Computed values

At the r2SCAN+D3(BJ) level, VSnS2Se2 (Pm) shows a magnetization M of 0.17 Bohr magnetons per atom.
According to HSE06 hybrid DFT, MnPd10 (C2/m) has a magnetization M of 0.73 Bohr magnetons per atom.
According to HSE06 hybrid DFT, a (111)-oriented film of Mn8N (ca. 8 Å thick) has a magnetization M of 3.09 Bohr magnetons per atom.
According to DFT (PBEsol), Cs2NaMnH6 (P-3m1) has a magnetization M of 0.20 Bohr magnetons per atom.
At the DFT (PBEsol) level, the PuRu(110) surface (Pm-3m) (thickness t = 9.4 Å) (remark: doubtful) shows a magnetization M of 2.20 Bohr magnetons per atom.
According to DFT (PBEsol), the Fe9PtPd2(0001) surface (P-3m1) (thickness t = 19.1 Å) has a magnetization M of 2.08 Bohr magnetons per atom.
At the EV93 level, a two-dimensional (2D) nanosheet of NpSeO5 (P2_1/m) (2-layer slab) shows a magnetization M of 0.14 Bohr magnetons per atom.
At the HSEsol level, Mn4NiAuN2 (P-6m2) shows a magnetization M of 1.62 Bohr magnetons per atom.
At the HISS level, the wolframite-type FeVO4(001) surface (thickness t = 7.1 Å) (remark: not the ground state) shows a magnetization M of 0.83 Bohr magnetons per atom.
According to r2SCAN meta-GGA, Co3In (Pm-3m) has a magnetization M of 1.27 Bohr magnetons per atom.
According to r2SCAN+rVV10, Sc4Ru3Fe (I4/mmm) has a magnetization M of 0.30 Bohr magnetons per atom.
At the r2SCAN meta-GGA level, infinite-layer PrNiO2 shows a magnetization M of 0.74 Bohr magnetons per atom.
At the r2SCAN meta-GGA level, the CrIr2Rh(100) surface (Ama2) (thickness t = 8.5 Å) shows a magnetization M of 0.43 Bohr magnetons per atom.
At the DFT-LDA level, the CrGe2(001) surface (Pnma) (thickness t = 4.1 Å) shows a magnetization M of 1.04 Bohr magnetons per atom.
At the optB88-vdW level, LiInMn4Rh6 (I4/mmm) shows a magnetization M of 1.28 Bohr magnetons per atom.
According to r2SCAN+rVV10, Ru2Co5 (R-3m) has a magnetization M of 1.42 Bohr magnetons per atom.